First-principles data

DFT-r2SCAN run on Cr at the Mo(110)/TiN(111) coincidence interface with Ti-terminated TiN, solute coverage 1 atom per 0.98 nm², 14:13 coincidence cell, 0.8° rotation, TiN strained 0.2% and -2.7% (remark: not checked against measurements; an idealized interface, with no sites tried inside the TiN) finished: solute segregation energy to the free Mo fracture surface relative to a substitutional site in bulk Mo (negative if bound) = -0.38 eV
PBEsol on rescaled r2SCAN geometries run on TiSi2 in Cmcm, I trapped at a vacancy of Ti (remark: not checked against measurements; the lowest interstitial has a host atom off its site, which may take a high barrier to reach; the small cell strains the interstitial, raising its energy) finished: log10 of the vacancy concentration per host atom required to trap 50% of the I at 100 °C = -50.2, log10 of the vacancy concentration per host atom required to trap 50% of the I at 400 °C = -28.0, log10 of the vacancy concentration per host atom required to trap 50% of the I at 800 °C = -17.7
HSE06 ΔSCF on r2SCAN+rVV10 geometries run on amorphous SiO2 surface with OH at an areal density of 4.1 nm⁻², O atom (in C12H28HfO4; bonded to C and Hf; O-C 1.41 Å, O-Hf 1.94 Å) of reacted Hf(OiPr)4 (split into C9H21HfO3 (on O) and C3H7O (on Si)), surface concentration Γ = 0.34 nm⁻² (remark: not checked against measurements; one small patch, and a learned potential made the glass; the surface is metastable, as it has a lower form; other products may be lower) finished: core-level O 1s binding-energy shift (relative to O bonded to C and Hf in gaseous Hf(OiPr)4) = -0.70 eV
r2SCAN on r2SCAN+rVV10 geometries run on adsorbate-free Ti(0001), surface Ti atom (bonded to 9 Ti, and to 2 Cl and Mo of the adsorbate; level with the adsorbate-free surface's top heavy atom; one of 2 alike) beside the adsorbed product of the step MoCl5 → MoCl4* + Cl*, surface concentration Γ = 0.84 nm⁻² (remark: the product may have lower forms) finished: ground-state partial charge on Ti from Bader analysis = 0.55 e, Bader charge of Ti with the core hole (hole charge included) = -0.19 e, range of initial-state Ti 2p3/2 core-level shifts among like atoms (max − min) = 0.17 eV